Calculated properties

* silver film strained to the in-plane lattice constant of bare cubic TaN(100), 2 monolayers: r2SCAN+rVV10 (remark: includes a change of the substrate itself; a soft, vacancy-free slab, unlike the real crystal) atoms-in-molecules (AIM) charge per atom of the first layer -0.16 e